normal Si–Si bond plus one extra F atom near the interface of SiO2 with strain-relaxed Si0.25Ge0.75(001), Si0.25Ge0.75 side of interface 2, d = 0.7 Å by HSE06 hybrid DFT (remark: one site in one model; the passivant doesn't stay bonded at the defect; the defect moves or rebonds away from this site; not checked against measurements) -> binding energy (positive if bound) relative to interstitial F 8.6 Å into the Si0.25Ge0.75 (Fermi level at mid-gap of Si0.25Ge0.75) 1.36 eV, binding energy (positive if bound) relative to interstitial F 8.6 Å into the Si0.25Ge0.75 (Fermi level at the CBM of Si0.25Ge0.75) 1.36 eV